{"formula": "underdense amorphous InGaZnO4 of density 5.24 g/cm³", "case": "O atom (bonded to 1 In and 3 Zn; 2.84 Å from the defect) at an O vacancy holding two H (charge +2; as one H on metal and a hydroxyl; the missing O was bonded to 1 In, 1 Ga and 1 Zn; nearest metals Ga at 1.6 Å, Zn at 2.0 Å, Zn at 3.0 Å, In at 3.0 Å and In at 3.6 Å)", "xc": "LAK on r2SCAN geometries", "remark": "such values missed their lab check; a learned potential made the glass", "quadrupole coupling C_Q of ¹⁷O [MHz]": 2.50}